Calculated properties

[r2SCAN+rVV10] (001) surface of tetragonal (P42/nmc) ZrO2, indexed on the primitive cell, with water at a chemical potential of -1.0 eV from a free molecule's energy at 0 K, lowest termination found (remark: not checked against measurements): water coverage = 7.7 H2O per nm²
[r2SCAN+rVV10] (110) facet of monoclinic HfO2 (space group P21/c), with water at a chemical potential of -1.5 eV from a free molecule's energy at 0 K, lowest termination found (remark: not checked against measurements): water coverage = 5.3 H2O per nm²
[r2SCAN+rVV10] (101) surface of ferroelectric orthorhombic Hf0.5Zr0.5O2 (Pca2_1), polar axis c, with water at a chemical potential of -1.0 eV from a free molecule's energy at 0 K, lowest termination found, mean of both sides, with H⁺ taken off on the polarization's positive face and H⁺ added on its negative one (remark: not checked against measurements): water coverage = 8.2 H2O per nm²